- Sr2Ni5Ge3 (strontium nickel germanide) (R-3m), (0001) facet, spin polarization neglected: DFT-r2SCAN surface formation energy 1.09 J/m²
- Tc2Ru3C (technetium ruthenium carbide) (P-6m2), (10-10) facet: DFT-r2SCAN surface formation energy 3.11 J/m²
- CaPbCu2SnTe4 (F222), (100) surface: r²SCAN+rVV10 surface formation energy 0.42 J/m²
- intermetallic K4MgBi2(10-17) surface (R-3m): DFT-r2SCAN surface formation energy 0.21 J/m²
- WMoC2 (tungsten molybdenum carbide) (P-6m2), (10-11) facet: DFT-r2SCAN surface formation energy 3.61 J/m²
- PaOs3B (protactinium osmium boride) (Pm-3m), (110) facet: r²SCAN+rVV10 surface formation energy 3.10 J/m²
- CrNbO4 (chromium niobium oxide) (P2/c), (011) facet: r²SCAN+U surface formation energy 1.40 J/m²
- intermetallic LaInBi2(110) surface (P2_1/m): DFT-r2SCAN surface formation energy 0.57 J/m²
- BeAl2O4 (beryllium aluminum oxide) (Fd-3m), (310) facet: DFT-r2SCAN (remark: may be polar) surface formation energy 2.07 J/m²
- orthorhombic perovskite SrRhO3(101) surface: DFT-r2SCAN surface formation energy 1.25 J/m²
- intermetallic K6CdTl6Pb6(3-2-12) surface (R-3): DFT-r2SCAN (remark: perhaps lowered by a distortion) surface formation energy 0.24 J/m²
- orthorhombic GeS (Pnma), (302) surface: r²SCAN+D4 surface formation energy 0.25 J/m²